GeSb₂Se₂Te₂ (Cm), S at the Te position (next to 3 Ge and 3 Sb), sublattice concentration 1/12 / HSE06 (remark: doubtful: it includes the strain energy of another functional's geometry) / substitution energy 0.01 eV
Au5Ag4In2 (Pbam), neutral Au vacancy (next to 8 Ag and 4 Au), 44-atom cell / HSE06 / density of states within about 0.4 eV of the Fermi level 0.244 states/eV per atom
TaAu2 (Cmmm) / PET-OMat-S (machine-learned potential) / volume 17.4 Å³ per atom
CaMo₂O₄ (Imma), W at the Mo position, sublattice concentration 1/8 / HSE06 / calculated widest gap near the Fermi level 1.951 eV / calculated gap between filled and empty levels 1.951 eV / net spin moment of the cell 0.000 μB / largest spin moment on one atom 1.834 μB
ordered ScP₀.₅As₀.₅ (R3̄m) / PBEsol / energy of formation -1.49 eV per atom
Na3Ba2CaSb2Bi (Amm2) / LDA (remark: doubtful: it includes the strain energy of another functional's geometry) / energy of mixing from Na3Ba3Sb2Bi and Na3Ca3Sb2Bi in the P-62m structure 2.957 meV/atom
(112̄0)-oriented SrMgZn₂Ge₂ surface (P3̄m1), thickness t = 6.4 Å / GAM / density of states within about 0.2 eV of the Fermi level 0.550 states/eV per atom
La₃MnGaSe₇ (P6₃), P at the Se position (site 2 of 3), sublattice concentration 1/28 / PET-OMat-S (machine-learned potential) (remark: not the ground state) / substitution energy 1.83 eV